Computed values

Compound, Space group, Method, Minimum optical phonon frequency ω_min at the Γ point (imaginary modes negative) [cm⁻¹]
LaBiAl₂O₆, "R3, #146", HSE06, 77.46